Calculated properties

[ωB97M-V/SMD//B3LYP-D4] aqueous cleavage of the Ge-O bond of Ge(GeH3)(OH)2-OGeH3 (a cluster model of germanium's native oxide) by acid hydrolysis with H3O⁺, plus 3 explicit H2O, etchant conc. 1 M, proceeding associatively (remark: this method missed its lab check; probably too high, as the hydronium must stay beside the bond): gas-phase ΔE_el part of the activation Gibbs energy at 25 °C = -89.7 kJ/mol, implicit solvation contribution to the free energy barrier at 25 °C = 64.5 kJ/mol, zero-point energy contribution to the Gibbs free energy of activation at 25 °C = 5.6 kJ/mol, thermal enthalpy term in the activation free energy at 25 °C = -5.1 kJ/mol, -TΔS term in the Gibbs free energy barrier at 25 °C = 66.4 kJ/mol
[rev-vdW-DF2//r²SCAN+rVV10] NH2/NH-terminated β-Si3N4(0001) (6.0 and 6.0 nm⁻², respectively), reaction N-InMe2* + N2H4 → N-InMe(NHNH2)* + CH4 (co-reactant's ligand exchange; following N-H* + InMe3 → N-InMe2* + CH4; the grafted In is bonded to one N and two NH2 of the surface), 1.50 nm² supercell (remark: r2SCAN+rVV10 missed its lab check on barriers): transition-state energy relative to the separated reactants = 0.75 eV, activation barrier for the reverse reaction, starting from the adsorbed products = 1.44 eV